β-Si3N4(0001) with 6.0 F and 6.0 NH per nm², surface N atom (bonded to 3 Si; 2.7 Å below the surface's top heavy atom; one of 12 alike) | r²SCAN on r²SCAN+rVV10 geometries | ground-state partial charge on N from Bader analysis -2.32 e | Q_Bader of N (final state, incl. core-hole charge) -1.72 e | range (max − min) of N 1s shifts over like atoms in the initial-state approximation 0.13 eV
w-aluminum nitride, pair made of a vacant N site and interstitial H (Va_N–Hᵢ), charge 0, atom: N with 4 Al at 1.89 to 1.92 Å, 3.0 Å from the defect | DFT (r2SCAN) | ground-state q_Bader(N) -2.40 e | change in N Bader charge relative to the perfect crystal 0.00 e
aminated (001)-oriented monoclinic HfO₂ with surface densities of 3.8 nm⁻² for bridging NH₂ and 3.8 nm⁻² for bridging OH, surface N atom (bonded to 3 H and Hf; donating an H bond to O; 0.9 Å above the adsorbate-free surface's top heavy atom) beside reacted acetylacetone (enol) (split into C5H7O2 (on Hf) and H (on N)), adsorbed at an areal density of 0.95/nm² | r²SCAN on r²SCAN+rVV10 geometries (remark: the surface is metastable, as it has a lower form; other products may be lower) | ground-state partial charge on N from Bader analysis -1.28 e | Q_Bader of N (final state, incl. core-hole charge) -1.34 e
α-cristobalite SiO₂(101) surface with 4.9 single silanol groups per nm², N atom (in a molecule with no bond to the surface; bonded to 2 C and Si; accepting an H bond from O) of intact adsorbed SiH(NMe2)3, adsorbed at an areal density of 0.61/nm² | r²SCAN on r²SCAN+rVV10 geometries | ground-state partial charge on N from Bader analysis -1.51 e | Q_Bader of N (final state, incl. core-hole charge) -1.31 e | extra electrons in the adsorbate's Bader volumes with the core hole relative to the ground state (overestimate of charge transfer) 0.11
H/Ru(0001) (1 ML, fcc hollow), N atom (in C3H2CoNO4; bonded to H, O and Co, and to Ru of the surface) of reacted Co(CO)3(NO) (turned into C3HCoNO4 (with H from the slab, on H and Ru)), adsorbed at an areal density of 0.99/nm² | r²SCAN on r²SCAN+rVV10 geometries (remark: other products may be lower) | ground-state partial charge on N from Bader analysis -0.54 e | Q_Bader of N (final state, incl. core-hole charge) -0.72 e | extra electrons in the adsorbate's Bader volumes with the core hole relative to the ground state (overestimate of charge transfer) 0.81